Formula  Space group  System  Method  Remark  Result
Ag$_2$SnSbTe$_4$  #10  -  optB88-vdW  -  density of electronic states g(E) within roughly 0.4 eV on either side of the Fermi level 0.334 states/eV per atom
Y$_3$Pd$_2$Zn  #164  neutral Y-site vacancy (next to 7 Pd, 6 Y and 1 Zn), pure-element reservoirs, 36-atom supercell  PET-MAD-S 1.6 (machine-learned potential)  -  formation energy E$_f$ 1.23 eV
La$_2$ZnIn  #123  neutral In-site vacancy, 32-atom supercell  r2SCAN+D3(BJ)  -  density of electronic states g(E) within roughly 0.4 eV on either side of the Fermi level 0.847 states/eV per atom
RbTi$_5$Se$_8$  #12  neutral Ti self-interstitial, 28-atom supercell  HSE12s  -  density of electronic states g(E) within roughly 0.4 eV on either side of the Fermi level 0.440 states/eV per atom
Ag$_6$Al  #148  -  DFT (PBEsol)  -  density of electronic states g(E) within roughly 0.4 eV on either side of the Fermi level 0.277 states/eV per atom
V2MoPd  P4/mmm  (110) surface, 8.7 Å film  HSE06 hybrid DFT  -  density of electronic states g(E) within roughly 0.2 eV on either side of the Fermi level 0.531 states/eV per atom
Ca$_2$Zn$_2$In  #127  Pb-for-In substitution, substituted fraction x = 1/6  DFT (PBEsol)  -  density of electronic states g(E) within roughly 0.4 eV on either side of the Fermi level 0.582 states/eV per atom
ZrSi$_2$O$_6$  #15  In-for-Si substitution, substituted fraction x = 1/8  HSE06 hybrid DFT  doubtful: the cell isn't fully relaxed  theoretical largest gap near E$_F$ 4.804 eV; theoretical energy gap between occupied and unoccupied states 1.632 eV; net μ$_{spin}$ per cell 1 Bohr magnetons; maximum local spin moment 0.550 Bohr magnetons
MgCdS2  -  (010) film, about 13 Å thick, with Hg for the outermost Mg  PBEsol+D3(BJ)  doubtful  work function Φ 5.00 eV
Zr2Ti2Se5Te3  P1  neutral Zr vacancy (next to 4 Se and 2 Te), 36-atom cell, from the pure elements  PET-MAD-S 1.6 (machine-learned potential)  doubtful: it includes the strain energy of another functional's geometry  formation energy E$_f$ 5.57 eV
LaPd2F8  C2/m  Ni substituting for Pd, 1 in 6  r2SCAN meta-GGA  doubtful: the cells may be in different spin or electronic states, so their differences needn't come from the stated change  density of electronic states g(E) within roughly 0.4 eV on either side of the Fermi level 0.209 states/eV per atom
Li₂RbF₃ (100)  I4/mmm  3.9 Å film  r2SCAN+D3(BJ)-ATM  -  ionization energy 7.26 eV
YTl$_2$InBr$_6$  #146  -  BEEF-vdW  -  theoretical largest gap near E$_F$ 3.144 eV; theoretical energy gap between occupied and unoccupied states 3.144 eV
Li$_8$N$_2$Te  #109  P-for-N substitution, substituted fraction x = 1/8  HSE06 hybrid DFT  -  substitution energy E$_{sub}$ -0.60 eV
ZrTa$_8$Nb$_2$  -  (001) slab, ~7 Å thick, indexed on the ordered crystal's axes, outermost Ta replaced by Hf  HISS  -  theoretical bandgap 0.00 eV
Mg$_4$IrRhGe$_2$  #187  (11$\bar{2}$0)-oriented surface, 4.3 Å thin film  r2SCAN meta-GGA  -  mean distance to the closest neighbouring atom 2.569 Å; film thickness (nucleus to nucleus) 2.497 Å; closest atom–atom distance 2.338 Å